First-principles data

* ω-hafnium, (10-11) surface: r²SCAN vacuum work function 4.0 eV [observed: Hf (P63/mmc): work function 3.65 eV (polycrystal, preferred literature value)]
* Al3FeTi2 (R-3m), (12-32) surface: r²SCAN vacuum work function 4.1 eV